paralammerite (copper(II) orthoarsenate) | r²SCAN | electron mass (along c) 2.3 m_e | electron mass (along b) 4.0 m_e
YScPt$_2$Ga$_2$ (No. 164) | r²SCAN | electrons per atom (filled shells, Ga 4s) 1.2 | band centre from the Fermi level (filled shells, Ga 4s) -6.83 eV | electrons per atom (filled shells, Ga 4p) 2.4 | band centre from the Fermi level (filled shells, Ga 4p) -2.91 eV
Y$_5$GaAl$_2$ (No. 140) | r²SCAN | net magnetic moment 0.14 μB per atom
Rb3HPo (Pm-3m) | r2SCAN+rVV10 | nearest neighbours (Rb–H) 2.81 Å | nearest neighbours (Rb–Po) 3.98 Å
CsMnSeBr$_6$ (No. 1) | r2SCAN+U+rVV10 | hole mass (at 10° from [101]) 1.4 m_e | hole mass (at 14° from [10−1]) 9.2 m_e | hole mass (at 2° from the normal to the ac plane) 35 m_e
Nb2PtGa (P4/mmm) | r²SCAN | states at the Fermi level per eV per atom of its element (Nb 4d) 0.98 | states at the Fermi level per eV per atom of its element (Pt 5d) 0.47 | states at the Fermi level per eV per atom of its element (Ga 4s) 0.023 | states at the Fermi level per eV per atom of its element (Ga 4p) 0.20
RbGeTe$_3$ (No. 2) | r2SCAN+rVV10 | theoretical band gap 0.87 eV
Li$_5$PuO$_6$ (No. 12) | r²SCAN | energy above hull 0.0 meV/atom | cohesive energy 4.71 eV/atom | density 5.53 g/cm³ | formation energy with spin-orbit coupling -2.415 eV/atom
Sr$_6$RhAu$_3$ (No. 14) | r²SCAN | states at Fermi level with spin-orbit coupling 0.48 per eV per atom
SrHf(AsO$_4$)$_2$ (No. 12) | r²SCAN | electrons per atom (filled shells, O 2p) 5.0 | band centre from the valence band top (filled shells, O 2p) -2.25 eV
ordered NiSb$_{0.5}$As$_{1.5}$ (No. 6) | r²SCAN | electrons per atom (filled shells, Ni 3d) 8.8 | band centre from the Fermi level (filled shells, Ni 3d) -2.75 eV | electrons per atom (filled shells, Sb 5s) 1.7 | band centre from the Fermi level (filled shells, Sb 5s) -9.63 eV | electrons per atom (filled shells, Sb 5p) 3.2 | band centre from the Fermi level (filled shells, Sb 5p) -3.75 eV
Y$_6$BiO$_{12}$ (No. 148) | r²SCAN | elastic constant (C15) 1.8 GPa
AuSnSe2 (R-3m) | r²SCAN | field gradient Vzz (Sn) 0.40 ×10²¹ V/m² | field gradient's asymmetry (Sn) 0.00 | field gradient Vzz (Se) -1.70 ×10²¹ V/m² | field gradient's asymmetry (Se) 0.00
Ga4SnTe7 (Pmn21) | r2SCAN+rVV10 | electron mass (along b) 0.36 m_e | electron mass (along a) 0.96 m_e | electron mass (along c) 2.4 m_e
Sr$_2$PdAg$_3$Zn$_4$ (No. 115) | r²SCAN | volume 21.2 Å³ per atom
BaMn$_2$AsP (No. 107) | r²SCAN | shear modulus 32.8 GPa | Young's modulus 81.3 GPa | Poisson ratio 0.24 | density 5.25 g/cm³ | hydrostatic bulk modulus 52.2 GPa | universal anisotropy index 0.37
Sr2Rh4Sn3Sb (P-4m2) | r²SCAN | mean Bader basin volume (Sr) 18.8 Å³ | mean Bader basin volume (Rh) 23.4 Å³ | mean Bader basin volume (Sn) 22.3 Å³ | mean Bader basin volume (Sb) 23.9 Å³
BaEuZnS$_3$ (No. 63) | r2SCAN+rVV10 | nearest neighbours (Zn–S) 2.31 Å | nearest neighbours (Eu–S) 2.85 Å | nearest neighbours (Ba–S) 3.18 Å
ZrTaC (No. 12) | r²SCAN (remark: elastically unstable) | elastic constant (C11) 335 GPa | elastic constant (C12) 113 GPa | elastic constant (C13) 118 GPa | elastic constant (C22) 401 GPa | elastic constant (C23) 48.0 GPa | elastic constant (C33) 371 GPa
K$_3$CaZn$_2$F$_9$ (No. 164) | r²SCAN | electron mass (in the ab plane) 0.52 m_e | electron mass (along c) 0.58 m_e
La$_3$BiO$_4$Se$_3$ (No. 38) | r²SCAN | gap slope with pressure 13.0 meV/GPa | theoretical gap slope with log volume -1.06 eV | theoretical least direct gap slope with log volume -1.06 eV | hydrostatic bulk modulus 81.7 GPa
ScVCu4Zn2 (P4/mmm) | r²SCAN | formation energy -0.13 eV per atom
NbMoGaC (P-3m1) | r²SCAN | formation energy -0.37 eV per atom
AgZnAsS$_3$ (No. 9) | r²SCAN | formation energy -0.41 eV per atom